amorphous InGaZnO4, O atom (bonded to 2 In and 1 Zn; to 3 In and 1 Zn without the defect; 1.89 Å from the defect) at interstitial H (charge +1; as a hydroxyl; nearest metals Zn at 2.5 Å, Zn at 2.5 Å, In at 2.6 Å, In at 2.8 Å and In at 3.1 Å) by HSE06 on r²SCAN geometries (remark: such values missed their lab check; a learned potential made the glass; includes a lasting rearrangement of the glass) -> ¹⁷O NMR quadrupolar coupling parameter C_Q 4.79 MHz
polar orthorhombic (Pca21) HfO2 with Lu on 12.5% of the cation sites and Nb on 12.5% of the cation sites, stress-free, one quasi-random Hf24Lu4Nb4O64 cell, uniform polarization reversal through the tetragonal structure by PBEsol (remark: the same calculation in r2SCAN+rVV10 missed its lab check; real films switch at far lower fields) -> intrinsic switching field from the maximum slope of the energy path, forward 13.1 MV/cm, intrinsic E_c from the steepest slope of the path (backward) 14.8 MV/cm
3C-SiC, Er_Si, defects of charge -1 at 1 × 10²⁰ cm⁻³, no scattering by free electrons or holes by r²SCAN + T-matrix and Boltzmann transport (remark: this method missed its lab check on dopants that give free carriers; the defect's scattering is probably a little low) -> LTC at 300 K with the defect modelled solely by changes in interatomic force constants 256 W/m-K
Si2N2O (space group Cmc21), O on N's site, charge 0, spin 1/2, about C1 symmetry by PBEsol on HSE06 geometries (remark: this charge is never the stable one) -> spin population summed over all N atoms 0.22 electrons, spin population summed over all O atoms 0.14 electrons, spin population summed over all Si atoms 0.63 electrons
GaAl7N8 (space group Cm), interstitial W, an ordered alloy by HSE06 (remark: a lower state may be missing; spin-orbit coupling matters here, and is left out; less sure for a partly filled d or f shell; a charge may not be stable; an unsure finite-size correction; the host's gap may be too narrow; this method missed its lab check) -> ε(4+/5+) − E_v 0.19 eV, E_c − ε(4+/5+) 5.03 eV
Cl-exchanged Si(110):H (one H per top Si atom) with 0.8 H per nm² converted to Cl, 1.25 nm² surface cell by RPBE//r²SCAN+rVV10 (remark: r2SCAN+rVV10 missed its lab check on level shifts) -> vacuum level offset between the modified and unmodified surfaces (modified minus unmodified), referenced to the bulk-like region of the slab 0.16 eV
dissociation of adsorbed SiH4 into adsorbed SiH3 and H on Ru(10-11) by optB88-vdW//rev-vdW-DF2 (remark: not checked against measurements) -> energy of reaction with all species adsorbed separately -0.92 eV
CoSi2(111) without adsorbates, its outer trilayer consisting of one Co plane between two Si planes, N atom (in N2; bonded to N, and to Co of the surface) of reacted N2O (split into N2 (on Co) and O (on Si)), adsorbate coverage of 0.91 per nm² by r²SCAN on r²SCAN+rVV10 geometries (remark: other products may be lower) -> N Bader charge (ground state) -0.51 e, Bader charge on N in the core-hole state, including the charge of the hole -0.80 e, number of electrons gained by the adsorbate on core-hole formation from Bader analysis, which overestimates the charge transfer 0.92
In-Ga-Zn oxide (amorphous, 1:1:4 metal atomic ratio), O atom (bonded to 1 In and 2 Zn; to 1 In and 3 Zn without the defect; 3.71 Å from the defect) at interstitial H (charge -1; as a hydroxyl; nearest metals Ga at 2.5 Å, In at 2.5 Å, In at 2.6 Å, In at 2.7 Å and Zn at 2.8 Å) by LAK on r²SCAN geometries (remark: such values missed their lab check; a learned potential made the glass; it may ionize in a larger cell; metals trap two of the electrons, and in HSE06 such forms are almost never as stable as charge +1; includes a lasting rearrangement of the glass) -> ¹⁷O NMR quadrupolar coupling parameter C_Q 2.83 MHz
a shorted capacitor of polar (Pca21) Hf0.5Zr0.5O2 (001) between Ti-ended TiN(111) electrodes, 8 cation planes thick, ordered alloy, rock-salt TiN strained to fit the film, abrupt single-domain model, polarization counted from cubic fluorite, with 1/2 O removed for each outermost cation at its top interface, polarized away from the top interface, at the interface that the polarization points toward by r²SCAN+rVV10 (remark: not checked against measurements; the film became distorted at an interface; the film reconstructed here) -> interface distance d from the film's terminal cations to the electrode's first atomic layer 2.64 angstrom, buckling Δz of the first electrode plane 0.21 angstrom, electrode Bader charge (half nearest the interface) 5.88 e/nm², mean Bader charge q_Bader of the film's outermost O -1.42 e, maximum O–cation rumpling at the film's termination (positive for O outward) 1.55 angstrom
atomic F on OH/H2O-covered AlN(0001) (OH on 75% and H2O on 25% of top Al atoms), 1.00 adsorbates per nm² by ωB97M-V//r²SCAN+rVV10 (remark: not checked against measurements; the slab has an unscreened polarization field; the surface is metastable, as it has a lower form; a bond of the surface opens) -> E_ads (negative for stable adsorption) -1.76 eV, adsorption energy relative to ½ F2 -0.94 eV
SrZn2Ge2 (space group No. 139), cell and coordinates from the r²SCAN meta-GGA by LAK -> specific Sharvin conductance, (001) plane 0.189 ×10¹⁵ S/m², specific Sharvin conductance, (100) plane 0.248 ×10¹⁵ S/m², specific Sharvin conductance, (110) plane 0.242 ×10¹⁵ S/m², specific Sharvin conductance, (101) plane 0.244 ×10¹⁵ S/m², specific Sharvin conductance, (111) plane 0.240 ×10¹⁵ S/m²